First-principles data

Task: estimate the HSE06-D3(BJ)//r²SCAN+rVV10 result for the etch step (*NH)2(*O)SiF + HCl(g) → (*NH)(*O)SiClF···*NH2 (HCl adding across the Si-N back bond; NH in place of two of the site's O neighbours) on α-cristobalite SiO2(101) with 4.9 single silanols per nm² (1.63 nm² cell) (remark: r2SCAN+rVV10 missed its lab check on barriers; the saddle covers only part of the step).
Answer: forward activation barrier starting from the adsorbed reactant 0.58 eV, apparent activation barrier relative to the separated reactants 0.19 eV and backward reaction barrier 0.24 eV

Task: estimate the rev-vdW-DF2//r²SCAN+rVV10 result for the reaction H2 → H* + H* (dissociative adsorption) on clean (0001) surface of Ru (surface cell area 1.01 nm²) (remark: r2SCAN+rVV10 missed its lab check on barriers).
Answer: surface reaction barrier from the adsorbed reactant, E_act 0.03 eV, relative energy of the transition state (zero = separated reactants) -0.48 eV and backward reaction barrier 0.69 eV

Task: estimate the r²SCAN+rVV10 result for the etch step F(g) → F (on its neighbour Ge), with none of the surface's bonds parted (the first reaction of F• near the Ge-Ge back bond of (*Ge)GeF3; once the site has reacted with 2 F2) on Si0.5Ge0.5(100) (2×1) reconstruction with one F on each atom of the dimers (surface unit cell of 1.22 nm²) (remark: this method missed its lab check on barriers; a barrierless path may exist; a lower path may exist; another bond may react more easily; its electronic state is in doubt; one random arrangement of the alloy; semilocal DFT tends to lower or remove radicals' barriers; the etchant has already bound at the start; the saddle may be that of another motion).
Answer: activation barrier relative to the initial state 0.87 eV and apparent activation barrier relative to the separated reactants -2.77 eV

Task: estimate the r²SCAN+rVV10 result for the reaction PH* → P* + H* (decomposition of an adsorbed fragment; the group's H moves to a surface Si atom that is two bonds from its site) bridging the two atoms of one dimer (Si and Si) on Si(001)-(2×1), bare except at the reaction site (surface cell area 2.36 nm²) (remark: this method missed its lab check on barriers; the path was followed in a higher electronic state).
Answer: barrier height 0.91 eV and backward reaction barrier 0.96 eV

Task: estimate the rev-vdW-DF2//r²SCAN+rVV10 result for the reaction CH3(g) + H* → CH4(g) (abstraction by a radical) at a surface Si atom on H-covered 4H-SiC(11-20) (1.07 nm² cell) (remark: r2SCAN+rVV10 missed its lab check on barriers).
Answer: surface reaction barrier from the adsorbed reactant, E_act 0.09 eV, relative energy of the transition state (zero = separated reactants) -0.06 eV, Eb,rev referenced to the adsorbed products 0.99 eV and overall kinetic barrier for reaction and desorption (largest cumulative climb between any state and a later one) 0.14 eV

Task: estimate the r²SCAN+rVV10 result for the reaction P-O + H2O → P-OH + H-O of one molecule with one P-O bond in phosphosilicate glass with one P to eight Si (modelled as Si32P4O74) (at the bond with the lowest transition state found) (remark: barely checked against measurements; the glass is a bond-switching model; probably about 0.2 eV too low, to judge by coupled cluster on molecules; a higher saddle may lie on the way; the H passes by way of another atom).
Answer: activation energy relative to the molecule's lowest-energy state next to the bond 1.27 eV

Task: estimate the ωB97M-V//r²SCAN+rVV10 result for the reaction O-H* + O-MoO2Cl* → (O)2MoO2* + HCl (later ligand exchange; following O-H* + MoO2Cl2 → O-MoO2Cl* + HCl; the grafted Mo is bonded to one O and one OH of the surface) on amorphous InGaZnO4 with 6.9 OH/nm² (surface cell area 1.16 nm²) (remark: r2SCAN+rVV10 missed its lab check on barriers; one patch of a glass that a learned potential made).
Answer: barrier height 0.76 eV, Eb,rev referenced to the adsorbed products 0.19 eV and overall kinetic barrier for reaction and desorption (largest cumulative climb between any state and a later one) 0.99 eV

Task: estimate the RPBE//r²SCAN+rVV10 result for the ligand transfer F* + Al(CH3)3 → CH3* + AlF(CH3)2, which hands CH3 to a top Li atom (originally bonded to 5 F) on LiF(100) (1.18 nm² cell) (remark: r2SCAN+rVV10 missed its lab check on barriers; a lower path may exist; no saddle was found; the ligand ends on another atom).
Answer: forward activation barrier starting from the adsorbed reactant 1.73 eV

Task: estimate the HSE06-D3(BJ)//r²SCAN+rVV10 result for the ligand transfer F* + NbCl5 → Cl* + NbFCl4, which hands Cl to a top Al atom (originally bonded to 3 O and 3 F) on fluorine-passivated α-Al2O3(0001) with 15.3 fluorine atoms per nm² (surface unit cell of 1.37 nm²) (remark: r2SCAN+rVV10 missed its lab check on barriers; a surface atom is also pulled from its site; the products lie above the transition state; the saddle covers only part of the step).
Answer: forward activation barrier starting from the adsorbed reactant 2.09 eV and apparent activation barrier relative to the separated reactants 1.53 eV

Task: estimate the r²SCAN+rVV10 result for the etch step *HfF5 + *O + HF(g) + HF(g) → *HfF5-F + *O-H + HF(g) (HF splitting its H-F bond over HfF5 and O, with a second HF as the proton's relay) on F-terminated m-HfO2(-111) (18.3 F nm⁻²) (surface unit cell of 1.31 nm²) (remark: not checked against measurements; other bonds change too; the barrier may be largely the molecule's release from another site; the surface is metastable, as it has a lower form).
Answer: forward activation barrier starting from the adsorbed reactant 1.27 eV, apparent activation barrier relative to the separated reactants -0.37 eV and overall barrier height with desorption, max(Ej − Ei) for state j after state i 1.71 eV

Q: What does r²SCAN on r²SCAN+rVV10 geometries give for the reaction Si-Si + H2 → Si-H + H-Si of one molecule with one Si-Si bond in hydrogenated amorphous silicon, with 10% H (modelled as H12Si108) (mean over 3 typical bonds) (remark: barely checked against measurements; a learned potential made the glass; probably about 0.2 eV too low, to judge by coupled cluster on molecules)?
A: The activation energy relative to the molecule's lowest-energy state next to the bond is 1.87 eV.

Task: estimate the rev-vdW-DF2//r²SCAN+rVV10 result for the reaction C2H3O2* → CH3* + CO2 at a full inhibitor layer of acetic acid (bound by AcOH → C2H3O2* + ½ H2; 5.6 per nm²) on clean TiN (100) facet (1.78 nm² surface unit cell) (remark: r2SCAN+rVV10 missed its lab check on layers' densities and losses; a higher saddle may lie on the way).
Answer: activation energy Ea 2.53 eV